PBE predicts that OV (q = 0) with three side-site C atoms in zinc-blende SiC under applied strain components of +2%, +2% and −2% has a zero-phonon line of 1.010 eV, a Huang-Rhys factor S of 0.695 and a Stark dipole along z of -2.00 D. ΔSCF r2SCAN gives OV⁰ (Sn cap) in cubic SiC at strain ε = (+0.1, +0.1, +2)% a zero-phonon line of 1.154 eV.